Simulation summary

Compound  Space group  System  Functional  Magnetic moment [μB per atom]
Fe3NiB4  Pmn21  under biaxial strain of +0.75% in the (100) plane  PBEsol  0.30